Calculated properties

Calculations on the Σ9 (221) symmetric tilt boundary about [1-10] in fcc Al, with Bi on an Al site (coverage of 1 Bi per 0.48 nm² of grain boundary, strained in tension perpendicular to the boundary at 0 K without Poisson contraction, 80-site bicrystal supercell with a smallest lateral dimension of 5.6 Å and boundaries separated by 14 Å) with PBEsol (remark: not checked against measurements) yield a last normal stress before it first gives way of 1.3 GPa. Calculations on tetragonal (P42/nmc) HfO2 with Ba on 3.12% of the cation sites and Ta on 6.25% of the cation sites (stress-free, one quasi-random Hf29Ta2BaO64 cell) with HSE06 on r²SCAN+rVV10 geometries (remark: the same calculation in r2SCAN+rVV10 missed its lab check; the tetragonal cell is distorted, and is tetragonal only on average) yield an E − E_Pca2_1 of 41.4 meV per formula unit. With HSE06, we obtain for near-interface H interstitial in GeO2/Ge(001) (d = 2.5 Å into Ge from interface 2, O-bonded (1) for q = +1, Ge-bonded (1) for q = -1) (remark: one site in one model; a metastable level; includes a wider rearrangement of the stack; this method missed its lab check) a vertical CTL (0 → -1) referenced to the Ge VBM of 0.58 eV, a reorganization energy in the final charge state, q = 0 → -1 of 0.44 eV, a vertical CTL (-1 → 0) referenced to the Ge VBM of -0.06 eV, a reorganization energy in the final charge state, q = -1 → 0 of 0.20 eV and a mass-weighted structural difference between the equilibrium geometries in charge states 0 and -1 of 4.2 amu^½ Å. Calculations on the gas-phase dissociative ionization e⁻ + CoCp(CO)(SMe2) → Co(CO)(SMe2)⁺ + Cp + 2 e⁻ with PBE0-D3(BJ)//ωB97X-D3(BJ) (remark: not checked against measurements; a ground state's spin is unsure) yield a thermochemical reaction threshold ΔE(0 K) of 8.74 eV.